First-principles data

According to r²SCAN+rVV10, orthorhombic Ba2OIF [Cmme] has an electrons per atom (filled shells, F 2p) of 5.8 and a band centre from the valence band top (filled shells, F 2p) of -3.63 eV. At the r²SCAN+rVV10 level, C21H15N3O [P-1] shows an electrons per atom (filled shells, N 2p) of 3.5 and a band centre from the valence band top (filled shells, N 2p) of -4.60 eV. According to r²SCAN+rVV10, monoclinic C6H4Cl2N2O [C2/c] has an electrons per atom (filled shells, N 2p) of 3.5, a band centre from the valence band top (filled shells, N 2p) of -4.85 eV, an electrons per atom (filled shells, Cl 3p) of 5.0 and a band centre from the valence band top (filled shells, Cl 3p) of -3.51 eV. According to r²SCAN, tetragonal LaScRuGe2 [I-4m2] has an electrons per atom (filled shells, La 5d) of 2.2, a band centre from the Fermi level (filled shells, La 5d) of -2.31 eV, an electrons per atom (filled shells, La 4f) of 0.2, a band centre from the Fermi level (filled shells, La 4f) of -1.68 eV, an electrons per atom (filled shells, Sc 3d) of 1.8 and a band centre from the Fermi level (filled shells, Sc 3d) of -1.87 eV. According to r²SCAN+rVV10, triclinic C15H7F3N2OS [P-1] has an electrons per atom (filled shells, N 2p) of 3.5, a band centre from the valence band top (filled shells, N 2p) of -3.22 eV, an electrons per atom (filled shells, S 3p) of 4.0, a band centre from the valence band top (filled shells, S 3p) of -2.04 eV, an electrons per atom (filled shells, F 2p) of 5.2 and a band centre from the valence band top (filled shells, F 2p) of -5.85 eV. According to r²SCAN+rVV10, rhombohedral Y8PTe3Se3 [R-3m] has an electrons per atom (filled shells, Y 4d) of 2.2, a band centre from the Fermi level (filled shells, Y 4d) of -3.05 eV, an electrons per atom (filled shells, P 3p) of 3.9, a band centre from the Fermi level (filled shells, P 3p) of -3.57 eV, an electrons per atom (filled shells, Te 5s) of 1.6 and a band centre from the Fermi level (filled shells, Te 5s) of -12.67 eV. According to r²SCAN, In12Ga4Ir2O15 [Pnn2] has an electrons per atom (filled shells, In 5s) of 0.9, a band centre from the valence band top (filled shells, In 5s) of -4.49 eV, an electrons per atom (filled shells, In 5p) of 1.2, a band centre from the valence band top (filled shells, In 5p) of -3.04 eV, an electrons per atom (filled shells, Ga 4s) of 0.5 and a band centre from the valence band top (filled shells, Ga 4s) of -6.57 eV. At the r²SCAN level, monoclinic Ca2Pd6Ge [C2/m] shows an electrons per atom (filled shells, Pd 4d) of 9.5, a band centre from the Fermi level (filled shells, Pd 4d) of -2.84 eV, an electrons per atom (filled shells, Ge 4s) of 1.5, a band centre from the Fermi level (filled shells, Ge 4s) of -9.40 eV, an electrons per atom (filled shells, Ge 4p) of 2.8 and a band centre from the Fermi level (filled shells, Ge 4p) of -4.05 eV. At the r²SCAN+U level, monoclinic CrAm2TaO6 [C2/m] shows an electrons per atom (filled shells, Ta 5d) of 2.5, a band centre from the Fermi level (filled shells, Ta 5d) of -7.07 eV, an electrons per atom (filled shells, O 2p) of 4.9 and a band centre from the Fermi level (filled shells, O 2p) of -6.03 eV. At the r²SCAN level, orthorhombic Ni6AlB3 [Cmc21] shows an electrons per atom (filled shells, Ni 3d) of 8.8, a band centre from the Fermi level (filled shells, Ni 3d) of -2.49 eV, an electrons per atom (filled shells, Al 3p) of 2.2, a band centre from the Fermi level (filled shells, Al 3p) of -5.09 eV, an electrons per atom (filled shells, B 2p) of 2.8 and a band centre from the Fermi level (filled shells, B 2p) of -4.79 eV. At the r²SCAN level, orthorhombic CaCu3Al2 [Cmcm] shows an electrons per atom (filled shells, Cu 3d) of 9.8, a band centre from the Fermi level (filled shells, Cu 3d) of -3.40 eV, an electrons per atom (filled shells, Al 3p) of 2.9 and a band centre from the Fermi level (filled shells, Al 3p) of -3.21 eV. According to r²SCAN, Cu2MnSnSe3S [Cm] has an electrons per atom (filled shells, Sn 5p) of 2.0, an electrons per atom (filled shells, Se 4p) of 4.8, a band centre from the valence band top (filled shells, Se 4p) of -3.62 eV, an electrons per atom (filled shells, S 3p) of 4.8 and a band centre from the valence band top (filled shells, S 3p) of -4.21 eV. According to r²SCAN, trigonal Ba3YRh2O9 [P-3m1] has an electrons per atom (filled shells, O 2p) of 5.0 and a band centre from the Fermi level (filled shells, O 2p) of -3.05 eV. At the r²SCAN level, monoclinic Bi3ScCr2O12 [C2/c] shows an electrons per atom (filled shells, Cr 3d) of 3.9, a band centre from the valence band top (filled shells, Cr 3d) of -4.16 eV, an electrons per atom (filled shells, O 2p) of 4.8 and a band centre from the valence band top (filled shells, O 2p) of -2.54 eV. At the r²SCAN+U+rVV10 level, monoclinic NiRe2O8 [C2/m] shows an electrons per atom (filled shells, Ni 3d) of 8.1, a band centre from the valence band top (filled shells, Ni 3d) of -2.09 eV, an electrons per atom (filled shells, Re 5d) of 3.9, a band centre from the valence band top (filled shells, Re 5d) of -4.66 eV, an electrons per atom (filled shells, O 2p) of 4.7 and a band centre from the valence band top (filled shells, O 2p) of -2.52 eV. At the r²SCAN level, Au4Zn3In [Pmma] shows an electrons per atom (filled shells, Au 5d) of 9.7, a band centre from the Fermi level (filled shells, Au 5d) of -5.20 eV, an electrons per atom (filled shells, Zn 3d) of 10, a band centre from the Fermi level (filled shells, Zn 3d) of -8.00 eV, an electrons per atom (filled shells, In 5s) of 1.4 and a band centre from the Fermi level (filled shells, In 5s) of -6.51 eV. At the r²SCAN level, triclinic ordered CaZr0.25Ti0.75GeO5 [P-1] shows an electrons per atom (filled shells, Ge 4p) of 1.0, a band centre from the valence band top (filled shells, Ge 4p) of -4.00 eV, an electrons per atom (filled shells, O 2p) of 5.0 and a band centre from the valence band top (filled shells, O 2p) of -2.14 eV. At the r²SCAN level, monoclinic KTl2ReF8 [P2/m] shows an electrons per atom (filled shells, K 3p) of 6.0, a band centre from the valence band top (filled shells, K 3p) of -11.83 eV, an electrons per atom (filled shells, Tl 6s) of 1.9, a band centre from the valence band top (filled shells, Tl 6s) of -2.83 eV, an electrons per atom (filled shells, Tl 6p) of 0.4 and a band centre from the valence band top (filled shells, Tl 6p) of -2.86 eV. According to r²SCAN, ScCu3Ga2 [P63/mmc] has an electrons per atom (filled shells, Ga 4p) of 2.6 and a band centre from the Fermi level (filled shells, Ga 4p) of -3.51 eV. According to r²SCAN, SrSn(SO4)2 [P-3] has an electrons per atom (filled shells, Sn 5s) of 1.9, a band centre from the valence band top (filled shells, Sn 5s) of -3.24 eV, an electrons per atom (filled shells, Sn 5p) of 0.8, a band centre from the valence band top (filled shells, Sn 5p) of -5.52 eV, an electrons per atom (filled shells, S 3p) of 1.2 and a band centre from the valence band top (filled shells, S 3p) of -6.69 eV. According to r²SCAN+U, Ag2FeF6 [C2/m] has an electrons per atom (filled shells, Ag 4d) of 9.6, a band centre from the Fermi level (filled shells, Ag 4d) of -1.95 eV, an electrons per atom (filled shells, Fe 3d) of 5.5, a band centre from the Fermi level (filled shells, Fe 3d) of -6.45 eV, an electrons per atom (filled shells, F 2p) of 5.7 and a band centre from the Fermi level (filled shells, F 2p) of -3.84 eV. At the r²SCAN+U level, CeB2O4Br [P-1] shows an electrons per atom (filled shells, O 2p) of 4.8, a band centre from the valence band top (filled shells, O 2p) of -5.28 eV, an electrons per atom (filled shells, Br 4p) of 5.4 and a band centre from the valence band top (filled shells, Br 4p) of -2.33 eV. At the r²SCAN level, tetragonal KNb4O5F [P4/mmm] shows an electrons per atom (filled shells, F 2p) of 5.6 and a band centre from the Fermi level (filled shells, F 2p) of -7.20 eV. At the r²SCAN level, orthorhombic RbAlTiO4 [Pna21] shows an electrons per atom (filled shells, O 2p) of 5.1 and a band centre from the valence band top (filled shells, O 2p) of -1.66 eV. At the r²SCAN level, monoclinic Co2FeSe4 [C2/m] shows an electrons per atom (filled shells, Co 3d) of 7.8, a band centre from the Fermi level (filled shells, Co 3d) of -1.95 eV, an electrons per atom (filled shells, Fe 3d) of 6.5, a band centre from the Fermi level (filled shells, Fe 3d) of -3.16 eV, an electrons per atom (filled shells, Se 4p) of 4.5 and a band centre from the Fermi level (filled shells, Se 4p) of -4.03 eV. According to r²SCAN+rVV10, RbThSe2F [P21/m] has an electrons per atom (filled shells, Se 4p) of 4.7, a band centre from the valence band top (filled shells, Se 4p) of -0.88 eV, an electrons per atom (filled shells, F 2p) of 5.5 and a band centre from the valence band top (filled shells, F 2p) of -4.54 eV. According to r²SCAN+rVV10, hexagonal Tl3AgI5 [P-62c] has an electrons per atom (filled shells, Tl 6s) of 2.0, a band centre from the valence band top (filled shells, Tl 6s) of -4.30 eV, an electrons per atom (filled shells, Tl 6p) of 1.0, an electrons per atom (filled shells, Ag 4d) of 9.9, a band centre from the valence band top (filled shells, Ag 4d) of -2.88 eV and an electrons per atom (filled shells, I 5p) of 5.2. At the r²SCAN+rVV10 level, tetragonal Cs2RbCd2Cl7 [I4/mmm] shows an electrons per atom (filled shells, Cs 5p) of 6.0, a band centre from the valence band top (filled shells, Cs 5p) of -6.14 eV, an electrons per atom (filled shells, Rb 4p) of 6.0, a band centre from the valence band top (filled shells, Rb 4p) of -8.63 eV, an electrons per atom (filled shells, Cd 4d) of 10 and a band centre from the valence band top (filled shells, Cd 4d) of -6.61 eV. According to r²SCAN, orthorhombic RbClO4 [Pnma] has an electrons per atom (filled shells, Rb 4p) of 6.0, a band centre from the valence band top (filled shells, Rb 4p) of -7.69 eV, an electrons per atom (filled shells, Cl 3p) of 1.4, a band centre from the valence band top (filled shells, Cl 3p) of -6.91 eV, an electrons per atom (filled shells, O 2p) of 4.7 and a band centre from the valence band top (filled shells, O 2p) of -2.48 eV. At the r²SCAN+rVV10 level, trigonal RbHgAsCl6 [P312] shows an electrons per atom (filled shells, As 4p) of 2.2, an electrons per atom (filled shells, Cl 3p) of 5.5 and a band centre from the valence band top (filled shells, Cl 3p) of -1.90 eV. At the r²SCAN level, monoclinic Sr2YBiO6 [C2/m] shows an electrons per atom (filled shells, O 2p) of 5.1 and a band centre from the valence band top (filled shells, O 2p) of -1.33 eV. According to r²SCAN, trigonal Mg6Ir2Pt [P-3m1] has an electrons per atom (filled shells, Ir 5d) of 8.7, a band centre from the Fermi level (filled shells, Ir 5d) of -2.20 eV, an electrons per atom (filled shells, Pt 5d) of 9.5 and a band centre from the Fermi level (filled shells, Pt 5d) of -3.44 eV.